Computed values

| formula | case | method | remark | result |
|---|---|---|---|---|
| conversion of the ring species cyclo[C(CHCH)CHCHCHCH]* to cyclo[C(CCH)CHCHCHCH]* with release of H* onto Mo(110) | - | rev-vdW-DF2 | - | breaking C-H bond distance at the TS 1.48 Å; imaginary frequency of the transition state (magnitude, rigid slab) 923 1/cm; net Bader charge of the adsorbate at the transition state -1.96 e; E_ZPE(TS) − E_ZPE(IS) -0.13 eV |
| parallel-stacked 4-layer MoSe2 with an AbA BcB AbA BcB sequence | stacking listed bottom to top, anions in uppercase | LDA | not checked against measurements | electrostatic potential offset of layer 2 relative to layer 1 (averaged over each layer's atoms, layers labelled from the bottom) -49.7 mV; electrostatic potential offset of layer 3 relative to layer 2 (averaged over each layer's atoms, layers labelled from the bottom) 61.7 mV; electrostatic potential offset of layer 4 relative to layer 3 (averaged over each layer's atoms, layers labelled from the bottom) -78.3 mV |